| Formula | Symmetry | System | Functional | Remark | Result | measured |
|---|---|---|---|---|---|---|
| InSnBr3 (11-20) | #161 | 15.9 Å thick layer | HISS | - | theoretical band-gap energy 2.79 eV | - |
| monoclinic Ag2CO3 | - | Lu substitutional on Ag, dopant: Lu, 12.5% | r2SCAN meta-GGA | - | theoretical largest energy gap near the Fermi level 0.960 eV; theoretical electronic gap between occupied and empty levels 0.960 eV | undoped Ag2CO3 (monoclinic, P21/m): band gap = 2.5 eV |
| TaAu5 | #38 | Hf substitutional on Ta, on 1 of 6 sublattice sites | DFT-LDA | - | average DOS within approximately ±0.4 eV of the Fermi level 0.506 states/eV per atom | - |
| LaNi2SnP | P4/nmm | - | MS-B86bl | doubtful: it includes the strain energy of another functional's geometry | ΔH_f -0.77 eV per atom | - |
| YSc3In2N6 | #5 | O substitutional on N (site 1 of 3), on 1 of 18 sublattice sites | GGA-PBEsol | - | substitution energy -2.35 eV | - |
| LaCu4Ga6 | #187 | neutral vacancy on the Ga sublattice (12-fold site), 33 atoms per supercell | r2SCAN meta-GGA | - | mean outward displacement of first-shell atoms from the defect site -0.026 Å; largest atomic shift in the host crystal 0.163 Å | - |
| Mg3Cd3Se2Te4 | #156 | vanadium substitutional on Cd (site 1 of 3), on 1 of 9 sublattice sites | HSE06 hybrid DFT | doubtful: it includes the strain energy of another functional's geometry | substitution energy -0.21 eV | - |
| SrCuBiS3 (001) | #11 | 8.4 Å thick layer | GGA-PBEsol | - | electron affinity 3.15 eV | - |
| ZrPd9Sb2 | #123 | neutral vacancy on the Pd sublattice (site 3 of 4), 24 atoms per supercell | HSE06 hybrid DFT | - | average DOS within approximately ±0.4 eV of the Fermi level 0.396 states/eV per atom | - |
| CaMnSb2 (100) | #129 | 6.4 Å thick layer | PBEsol+DMFT | not the ground state | maximum long-time d-shell magnetic moment in the paramagnetic phase 2.923 Bohr magnetons; max. d-shell μ_inst 3.213 Bohr magnetons | - |
| YHfGe | P4/nmm | Sc substituting for Hf, 1 in 8 | GGA-PBEsol | - | average DOS within approximately ±0.4 eV of the Fermi level 0.828 states/eV per atom | - |
| La6IrO12 | #148 | - | GGA-PBEsol | - | largest local magnetic moment (spin contribution) 1.296 Bohr magnetons | - |
| Ge2N2O | #36 | Pb substitutional on Ge, on 1 of 12 sublattice sites | HSE06 hybrid DFT | - | theoretical largest energy gap near the Fermi level 3.594 eV; theoretical electronic gap between occupied and empty levels 3.594 eV | - |
| YPt3P | #107 | - | r2SCAN meta-GGA | - | ΔH_f -1.11 eV per atom | - |
| Cs2GeF2Cl4 | I4/mmm | (100) surface, 14.0 Å film | r2SCAN+SOC | doubtful: it includes the strain energy of another functional's geometry | E_surf 0.11 J m⁻² | - |
| Ru2CoAl3 (100) | #129 | 6.2 Å thick layer | HISS | - | average DOS within approximately ±0.2 eV of the Fermi level 0.259 states/eV per atom; spin polarisation near the Fermi level 24.18 %; largest local magnetic moment (spin contribution) 1.783 Bohr magnetons | - |
| Ba2MnSi3 | #69 | - | HSE06 hybrid DFT | - | theoretical band-gap energy 0.00 eV | - |
| V2AlN | R-3m | - | PET-OMat-S (machine-learned potential) | - | average volume per atom 12.0 Å3/atom | - |
| Y3CuZnAg | #139 | - | HSE06 hybrid DFT | doubtful: the k-mesh, or the interpolation on it, may be too coarse | alloy formation enthalpy from the P4/mmm parent compounds Y3CuZn2 and Y3CuAg2 7.678 meV/atom | - |
| rutile GeO2 | #136 | Pt substitutional on Ge, on 1 of 8 sublattice sites | DFT-LDA | doubtful: it includes the strain energy of another functional's geometry | substitution energy 3.58 eV | - |
| BaMgPb | #129 | - | r2SCAN meta-GGA | - | elastic tensor component C33 46.80 GPa; elastic tensor component C44 17.94 GPa; Voigt-Reuss-Hill Poisson ratio ν_VRH 0.222; polycrystalline longitudinal elastic wave velocity v_l 3.132 km/s; transverse wave speed c_T in a polycrystalline solid 1.873 km/s; Debye temperature from elastic constants 190.2 K | - |
| LuAgTe2 | #164 | - | HSE06 hybrid DFT | - | theoretical minimum vertical band gap 2.122 eV | - |
| Hf8C3N3S2 | #164 | neutral C-on-S antisite, 48 atoms per supercell | mBEEF | - | average DOS within approximately ±0.4 eV of the Fermi level 0.250 states/eV per atom | - |
| ZnN6 | #5 | P substitutional on Zn, dopant: P, 12.5% | DFT-LDA | - | theoretical electronic gap between occupied and empty levels 0.411 eV | - |